KScIn2Br6 (space group R3) (100% unlike-species pairs, R3 ordering) was studied in HSE06, where its lattice parameter a equals 8.009 Å, its length of lattice vector c equals 20.15 Å, its mass density equals 3.530 g/cc and its average nearest-neighbor distance ⟨dNN⟩ equals 2.843 Å.